Simulation summary

formula  symmetry  system  theory  remark  surface energy [J/m2]
monoclinic Ag₂MgSiS₄  No. 7  (010)-oriented surface  r2SCAN+rVV10  -  0.5
tetragonal CuIn₅Te₈  No. 81  (102)-oriented surface  r2SCAN+rVV10  may be polar  0.5
orthorhombic ErBiCl₆  No. 38  (001)-oriented surface  r2SCAN+rVV10  -  0.1
orthorhombic Ba₄Cu₃Mn₂O₄S₄  No. 72  (011)-oriented surface  r2SCAN  -  0.6
TiFe  Pm-3m  (111) surface, no spin  r2SCAN  -  3.2
orthorhombic Zr₂CuGe₄  No. 63  (061)-oriented surface  r2SCAN  -  1.4
CaHf3N4  P63/mmc  (10-11) surface  r2SCAN  -  2.0
cubic NbMnCo₄  No. 216  (331)-oriented surface  r2SCAN  -  2.7
orthorhombic TiSCl  No. 59  (001)-oriented surface  r2SCAN+rVV10  -  0.1
Fe5Ge2B  I4/mcm  (310) surface  r2SCAN  -  1.6
rhombohedral C₅N₄  No. 161  (0001)-oriented surface  r2SCAN  -  0.1
Pd3Te8  R-3  (10-11) surface  r2SCAN  -  0.3
tetragonal MgZr₃Zn₄  No. 139  (001)-oriented surface  r2SCAN  -  1.6
hexagonal Ta₃SiN₂  No. 194  (101̄4)-oriented surface  r2SCAN  -  1.4
orthorhombic LiGdO₂  No. 62  (101)-oriented surface  r2SCAN  -  1.1
orthorhombic PrAuTe₂  No. 57  (100)-oriented surface  r2SCAN+rVV10  -  0.6